Sc<sub>2</sub>Ir<sub>5</sub>InSi<sub>2</sub> (space group No. 127) was studied in r2SCAN meta-GGA, where its occupation n_3d per Sc atom equals 1.8, its band center ε_3d − E<sub>F</sub> of occupied Sc states equals -2.91 eV, its occupation n_5d per Ir atom equals 8.1, its band center ε_5d − E<sub>F</sub> of occupied Ir states equals -3.30 eV, its occupation n_5s per In atom equals 1.1 and its band center ε_5s − E<sub>F</sub> of occupied In states equals -7.00 eV.